Computed values

Calculations on the reaction Co(cyclo[C(CHCH3)CHCHCHCH])(EtCp)* → Co(EtCp)* + cyclo[C(CHCH3)CHCHCHCH]* on Si-terminated CoSi2(111) precovered with 16.1 Si per nm² (in-plane cell area 1.49 nm²) with r2SCAN+rVV10//rev-vdW-DF2 (remark: the same calculation in rev-vdW-DF2 missed its lab check on clean surfaces' barriers; DFT didn't follow the whole path; the clean surface's cell may differ in width; the clean surface's value is doubtful) yield an energy of the transition state less that on the clean surface, both relative to the gas of -0.35 eV. With optB86b-vdW on r2SCAN geometries, we obtain for dissolved Cd in TiSi [Pnma, orthorhombic] (element-rich limits at μi = μi(pure element) or where a vacancy formation energy reaches zero, other compounds neglected) (remark: not checked against measurements) an equilibrium activation energy of diffusion as an interstitial, from its most stable site (Ti-rich) of 6.77 eV and an equilibrium activation energy of diffusion as an interstitial, from its most stable site (Si-rich) of 5.56 eV.